With r²SCAN+D3(BJ), we obtain for Ga4TeSeS2 in Cm a shortest distance from Te to its first shell of neighbours of 2.605 Å and a longest distance from Te to its first shell of neighbours of 2.619 Å. Calculations on AlB$_3$P$_2$As$_2$ in Cmm2, No. 35 with DFT-HSE06 yield a formation energy of -0.14 eV/atom. Calculations on VCo$_3$Al$_2$ in P4/mmm, No. 123 (-2.4% uniaxial deformation along [001]) with DFT-HSE06 (remark: doubtful) yield a volume of 11.9 Å³/atom. With MS-B86bl, we obtain for TiNi in P4/nmm, No. 129 a density of states within about 0.2 eV of the Fermi level of 1.260 states/eV per atom and a mean Fermi velocity of 1.953 10⁵ m/s.